Calculated properties

InSn2 [I4/mmm, No. 139] by r²SCAN → V/N 27.1 Å^3/atom
Au2AgIn [C2/m, No. 12] by GGA-PBEsol → lowest zone-centre optic mode frequency (negative when imaginary) 62.63 1/cm, EPC constant λ 0.418, electronic MFP λ_e (T = 300 K) 12.33 nm